First-principles data

We ran PBEsol on CdHg4SeS4 in No. 1 and found that its ΔE_mix vs. I-4 CdHg4Se5 and I-4 CdHg4S5 is 2.583 meV atom⁻¹.